Simulation summary

PBE force theorem, mean field predicts that Heusler TiMnCo2 (space group Fm-3m) (transition: Curie) has a Curie temperature TC in the mean-field approximation (force theorem) of 1294 K. PBE force theorem, mean field gives LuHfFe4 (space group F-43m, #216) (transition: Curie) a Curie temperature TC in the mean-field approximation (force theorem) of 1319 K. PBE force theorem, mean field gives Co2HfSi (space group Fm-3m) (transition: Curie) a Curie temperature TC in the mean-field approximation (force theorem) of 582 K. PBE force theorem, mean field gives MnCoIrSi (space group F-43m, #216) (transition: Curie) a Curie temperature TC in the mean-field approximation (force theorem) of 1229 K. PBE force theorem, mean field gives Ba2CrOsO6 (space group P63mc, #186) (transition: Curie) a Curie temperature TC in the mean-field approximation (force theorem) of 1060 K. PBE force theorem, mean field gives Co5H (space group P-1, #2) (transition: Curie) a Curie temperature TC in the mean-field approximation (force theorem) of 1539 K. PBE force theorem, mean field predicts that Co7Ir (space group Fm-3m, #225) (transition: Curie) has a Curie temperature TC in the mean-field approximation (force theorem) of 1386 K. PBE force theorem, mean field predicts that HfZrFe4 (space group F-43m, #216) (transition: Curie) has a Curie temperature TC in the mean-field approximation (force theorem) of 1285 K. PBE force theorem, mean field predicts that MnNi6CuH2 (space group Fm-3m, #225) (transition: Curie) has a Curie temperature TC in the mean-field approximation (force theorem) of 333 K.